1. InAlN2 [Cm], Cd substituting for Al (site 3 of 3), 16.7% Cd: r²SCAN+rVV10 net spin magnetic moment per cell 1 Bohr magnetons, maximum local spin moment 0.205 Bohr magnetons